DFT results

## vanadium disilicide (No. 180), (11-22) facet, outer planes as cut: VSi2/VSi2/VSi/Si at depths of 0.0/0.3/1.5/1.6 Å
RPBE//rev-vdW-DF2 results
remark: not checked against measurements
workfunction: 4.25 eV
observed: VSi2 (P6222): work function 3.2 eV (298 K)

## CoSi2, (113) surface, fluorite structure, unreconstructed, terrace ending in a whole Si-Co-Si layer, vicinal to (111), third lowest-energy edge termination in PBEsol at midway chemical potentials, whose least coordinated atom is Co with 4 neighbours, with 1 fewer Si atom per period than the crystal and its terraces would have
DFT (PBEsol) results
remark: not checked against measurements
workfunction: 4.17 eV

## niobium disilicide (No. 181), (10-11) facet, outer planes as cut: Nb/NbSi/Si/Si at depths of 0.0/0.6/1.1/1.7 Å
RPBE//rev-vdW-DF2 results
remark: not checked against measurements
workfunction: 3.26 eV
observed: NbSi2 (P6222): work function 4.2 eV

## Cu(111) with Co on 1/4 of the lattice sites of the first layer
DFT (PBEsol) results
remark: the added element's arrangement is assumed
workfunction: 4.97 eV

## nitrogen adsorbed on Ir(111) at a coverage of 0.25 monolayer
r2SCAN+rVV10 results
remark: the added element's arrangement is assumed
workfunction: 5.80 eV

## Rh (Fm-3m), (111) surface, unreconstructed
RPBE on rescaled PBEsol geometries results
remark: not checked against measurements
workfunction: 4.96 eV
observed: work function 5.2 eV (single crystal, (111) face)

## dinickel silicide (No. 62), (011) facet, outer planes as cut: Ni2/Ni2/Ni2/Ni2 at depths of 0.0/0.9/1.2/2.0 Å, axes: 5.0 × 3.7 × 7.0 Å
RPBE//rev-vdW-DF2 results
remark: not checked against measurements
workfunction: 4.14 eV
observed: Ni2Si (Pnma): work function 4.9 eV

## cobalt monosilicide (No. 198), (201) facet, outer planes as cut: Co/Co/Co/Co at depths of 0.0/0.2/0.6/0.7 Å
optB88-vdW//rev-vdW-DF2 results
remark: not checked against measurements
workfunction: 4.63 eV
observed: CoSi (P213): work function 4.87 eV (polycrystal)